Simulation summary

Ca2Ag2F7 [C2/m] by r²SCAN → 4d-projected electron count per Ag site in the occupied bands 9.6, occupied Ag 4d band center relative to the valence band maximum -1.73 eV, 2p-projected electron count per F site in the occupied bands 5.8, occupied F 2p band center relative to the valence band maximum -3.33 eV